Simulation summary

Q: What does SevenNet-0 (machine-learned potential) give for Pd3In in Pm-3m (+0.8% uniaxial strain along [110])?
A: The V/N is 16.6 Å³ per atom.